Computed values

RbTl2MoCl8 (P2/m) by r2SCAN+U+rVV10 => EFG Vzz (Rb) 2.68 ×10²¹ V/m², η of the EFG at Rb 0.78, modulus of the rubidium nuclear quadrupole coupling e²Qq/h 8.66 MHz, frequency of the uppermost Rb NQR line 4.75 MHz, EFG Vzz (Tl) 8.25 ×10²¹ V/m², η of the EFG at Tl 0.93
ScPtCu2 (I4/mmm) by r2SCAN => mean Sc Bader volume 9.6 Å^3, mean Pt Bader volume 21.3 Å^3, mean Cu Bader volume 13.4 Å^3
Pt4Pd3W (I4/mmm, tetragonal) by r2SCAN => real relative permittivity (n² − k²) at 633 nm -14, absorptive part ε2 of the complex permittivity for 633 nm light 29
PuUTl2S4 (P2/m, monoclinic) by r2SCAN+rVV10 => ωp 1.02 eV, rms electron group velocity at EF 1.73 ×10⁵ m/s, ρλ 109 ×10⁻¹⁶ Ω m², minimum unscreened plasma frequency 0.03 eV, maximum Drude plasma frequency 1.69 eV, electrical resistivity times electron mean free path (ρ·λ) for transport along the best axis 45.9 ×10⁻¹⁶ Ω m²
NiC8H12S4 (P-1) by r2SCAN+rVV10 => K/μ 1.88, compressional wave velocity 3.39 km s⁻¹, vt 1.89 km s⁻¹, Debye-averaged speed of sound 2.10 km s⁻¹, Debye temp. 283 K, minimum lattice contribution to the thermal conductivity 0.81 W/mK
Fe3RuAl4 (P4/mmm) by r2SCAN => rigidity modulus 91.5 GPa, Young's modulus E 228 GPa, Poisson ratio (ν) 0.25, mass density 6.15 g/cc, bulk modulus 149 GPa, universal anisotropy index A^U 0.77
Pt2PdP (Cmcm, orthorhombic) by r2SCAN => heat of formation -0.4 eV/atom
Co4LaSi (Cmmm, orthorhombic) by r2SCAN => total magnetic moment per atom 0.0 μ_B/atom
C19H15BiO4S (P-1, triclinic) by r2SCAN+rVV10 => hull distance 280 meV/atom, cohesive energy per atom 5.08 eV/atom, mass density 2.16 g/cc, heat of formation with spin-orbit effects included -0.108 eV/atom
CoSr2RaO5 (I4/mcm, tetragonal) by r2SCAN+U (remark: One compound that might be among its lowest competing phases, Ra8Co7O21 (structure by analogy, space group Fdd2, with 72 atoms in its primitive cell), went uncalculated, so the energy above the hull may be too low) => hull distance 0.0 meV/atom
Sn6Ca10F (I-42m, tetragonal) by r2SCAN => electron occupation of the 5s subshell per tin atom 1.7, normalized first moment of the occupied Sn 5s projected density of states about EF -6.72 eV, electron occupation of the 5p subshell per tin atom 4.1, normalized first moment of the occupied Sn 5p projected density of states about EF -1.31 eV, electron occupation of the 2p subshell per fluorine atom 5.8, normalized first moment of the occupied F 2p projected density of states about EF -7.26 eV
Ce3NaS6 (Cmc2_1, orthorhombic) by r2SCAN shifted to the HSE06 gap => refractive index na at 589 nm 3.18, b-axis refractive index at 589 nm 3.35, index of refraction for c-polarized light (589 nm) 3.00